Calculated properties

- LiHS (Ama2): LDA ΔEf -0.9 eV atom⁻¹; vs experimental value: LiHS (phase not stated): formation enthalpy = -60.1 kcal/mol (298 K)
- BeCdSSe (Pmm2, no. 25): WC computed E_gap 1.4 eV
- InMnO₃ (P6₃/mmc, no. 194), 3 GPa: r²SCAN min. optical phonon freq. at Γ (imag. as negative) 88.23 cm-1
- Cs₂TeCl₄Br₂ (I4/mmm, no. 139): HISS bulk modulus B 9 GPa